DFT results

crystal	symmetry	system	method	ballistic-limit conductance per cross-sectional area, current crossing the (001) plane [×10¹⁵ S/m²]	ballistic-limit conductance per cross-sectional area, current crossing the (100) plane [×10¹⁵ S/m²]	ballistic-limit conductance per cross-sectional area, current crossing the (110) plane [×10¹⁵ S/m²]	ballistic-limit conductance per cross-sectional area, current crossing the (101) plane [×10¹⁵ S/m²]	ballistic-limit conductance per cross-sectional area, current crossing the (111) plane [×10¹⁵ S/m²]
Au<sub>2</sub>CaSi<sub>2</sub>	No. 139	structure optimized with r2SCAN	LAK	0.542	0.486	0.473	0.493	0.476